Simulation summary

HfSnO4, slab model of the (010) surface, ~7 Å slab cut parallel to {100} of the tetragonal parent structure, with Se occupying the outermost O sites; optB88-vdW; calculated smallest direct gap: 0.885 eV
LaNiSi (I41md); DFT (PBEsol); electronic density of states near the Fermi level (within about 0.4 eV): 0.781 states/eV per atom